Calculated properties

Compound, Symmetry, Functional, Result
monoclinic Cu2SY4, No. 12, r2SCAN meta-GGA, mean Bader atomic volume of yttrium 20.0 Å^3; mean Bader atomic volume of copper 29.6 Å^3; mean Bader atomic volume of sulfur 26.7 Å^3
triclinic C10H10CuN2O4, No. 2, r2SCAN+rVV10, electron DOS effective mass 17 m_0; electron effective density of states (Nc) at 300 K 1.7e+21 cm^-3; energy distance to the next-lowest conduction band with the same spin orientation 0.41 eV; DOS effective mass m*_DOS (holes) 21 m_0; effective valence band density of states (300 K) 2.5e+21 cm^-3; spacing between the uppermost valence band and the next one of like spin 0.35 eV